compound; space group; case; experimental value; method; calculated smallest direct gap [eV]
rutile SnO2; P42/mnm; -0.8% equibiaxial strain in (001); unstrained SnO2 (rutile, P42/mnm): band gap 3.7 eV (0 K); HSE06@PBE; 2.807